Computed values

According to r2SCAN+U, monoclinic I6 In1 Ni1 Tl1 (C2/c, #15) has a density of 4.81 g/cm³ and an energy above competing phases of 57 meV/atom.

According to r2SCAN+U, monoclinic F1 Fe3 Ni1 O5 (P2₁, #4) has a largest atomic moment of 3.88 μB, a magnetisation of 0.00 T and a lead of parallel spins over the best other order of -195 meV per magnetic atom.

According to r2SCAN+rVV10, orthorhombic Al1 Bi1 Pt1 Se4 (Pnma, #62) has an energy of formation of -0.6 eV/atom.

According to r²SCAN, orthorhombic Mn2 O9 W2 (Pmmn, #59) has an energy of formation of -2.1 eV/atom.

At the r2SCAN+rVV10 level, orthorhombic Cu3 F1 S1 (Pnma, #62) shows an energy of formation of -0.6 eV/atom.

At the r2SCAN+rVV10 level, YbSiBr6 (P-1) (remark: the magnetic order is undecided) shows a largest atomic moment of 0.49 μB, a magnetisation of 0.02 T, a size of the spin polarisation at Fermi level of 100 % and a lead of parallel spins over the best other order of 0.0 meV per magnetic atom.

At the r2SCAN+rVV10 level, monoclinic F7 Ir1 Te1 (P2₁, #4) shows a calculated band gap of 1.6 eV.

At the r2SCAN+rVV10 level, monoclinic F7 La1 Ru1 (P2₁/c, #14) (spin polarization neglected) shows an energy of formation of -3.0 eV/atom.

At the r2SCAN+rVV10 level, orthorhombic Cu5 S4 Y1 (Pnma, #62) shows a volume of 17 Å³/atom.

At the r²SCAN level, orthorhombic Si2 Tl5 (Pmm2, #25) shows an energy of formation of 0.0 eV/atom.

According to r2SCAN+rVV10, Zr3CO4 (P21/m) has an energy of formation of -3.0 eV/atom.

At the r2SCAN, under hydrostatic pressure level, inverse perovskite Rb₃AuO shows a bulk modulus under hydrostatic pressure of 18 GPa.

When MnS (Fm-3m) is measured, the ordered moment is 5 μB (α, for Mn, low temperature, neutron diffraction). According to r²SCAN, alpha-MnS (Fm3̄m, #225) has a largest atomic moment of 4.30 μB, a magnetisation of 0.00 T and a lead of parallel spins over the best other order of -115.7 meV per magnetic atom.

According to r²SCAN, trigonal Al2 Mg1 O6 Ti1 (P3̄m1, #164) has a net moment of 0.0 μB/atom.

At the HSE level, tetragonal As2 Be4 Te1 (P4₂/nmc, #137) shows a calculated least direct gap of 1.23 eV.

According to r²SCAN, tetragonal Fe2 Ge7 Ru1 (110) (I4/mmm, #139) has a work function of 4.4 eV.

According to r²SCAN, cubic H3 Tb1 (Pm3̄n, #223) (remark: 4f moments left out) has a net moment of 0.0 μB/atom.

According to r2SCAN+rVV10, monoclinic Co2 N5 Ta1 Zr2 (Cm, #8) has a largest atomic moment of 1.88 μB, a magnetisation of 0.00 T and a lead of parallel spins over the best other order of -38 meV per magnetic atom.

At the r2SCAN+U level, GaMoO3 (R-3) shows a density of 6.56 g/cm³ and an energy above competing phases of 25 meV/atom.

According to r2SCAN+U, PtAu2CrO6 (Pc) (remark: the magnetic order is undecided) has a net moment of 0.2 μB/atom.

According to r²SCAN, orthorhombic Fe2 Ga1 O6 Rb3 (P222₁, #17) has an energy of formation of -1.9 eV/atom.

At the r²SCAN level, Cu2Au4O3 (R-3m) shows a volume of 13 Å³/atom.

At the r2SCAN+U level, hexagonal Fe1 Ga2 Mn1 O12 Rh4 (P6̄m2, #187) shows a net moment of 0.0 μB/atom.

According to r²SCAN, monoclinic Br2 Ca3 O2 (C2/m, #12) has a net moment of 0.0 μB/atom.